First-principles data

[rev-vdW-DF2] elementary step CH3C(O)2CHC(CH)O* + O* → CH3C(O)2CHC(C)O* + OH* on Ru(10-11): C-H distance in the transition state (breaking bond) = 1.34 Å, H-O distance in the transition state (forming bond) = 1.33 Å, magnitude of the transition state's imaginary frequency (rigid slab) = 1593 cm-1, net Bader charge on the adsorbate in the transition state = -2.49 e, zero-point correction to the forward barrier = -0.12 eV